Simulation summary

Sr2CaTi3O9 (P4/mmm) by r²SCAN → formation energy -3.44 eV/atom
NaSi4As5 (P21/m) by r2SCAN+rVV10 → magnetic moment 0.00 μB/atom
trigonal Mg<sub>3</sub>Ta<sub>4</sub>O<sub>12</sub>F<sub>2</sub> (P3) by r²SCAN → magnetic moment 0.00 μB/atom
tetragonal KSm<sub>3</sub>Ni<sub>2</sub>Cu<sub>6</sub>Si<sub>6</sub>As<sub>2</sub> (P-4m2) by r2SCAN, with faces that a learned potential relaxed and DFT didn't → formation energy of a 5 nm particle, from slabs that a learned potential relaxed and DFT didn't -0.448 eV per atom
Ca4GaGe (P4/mmm) by r²SCAN → volume 31.8 Å³/atom
NaLiSiB3 (R-3m) by r2SCAN+rVV10 → density 1.82 g/cm³, energy above competing phases 27 meV/atom, cohesive energy 4.57 eV/atom
(1 1 0)-oriented tetragonal ThPaN<sub>2</sub> surface (P4/mmm) by r²SCAN → work function 2.21 eV
KBa4Ca(BO3)3Te (I4/mcm) by r²SCAN → formation energy -2.82 eV/atom
zincblende zinc monosulfide (F-43m) by r2SCANh → calculated least direct gap 3.37 eV, density 4.13 g/cm³, energy above competing phases -620 meV/atom [lab value: band gap 3.6 eV (sphalerite, at Γ), density 4.087 g/cm³ (cubic, 298 K)]
Bi4SeS2 (R-3m) by r2SCAN+rVV10 → shear modulus 17 GPa, Young's modulus 45 GPa
orthorhombic YZrPd<sub>2</sub> (Amm2) by r²SCAN → bulk modulus 112 GPa
W5CuC4 (P-6m2) by r²SCAN → volume 11.3 Å³/atom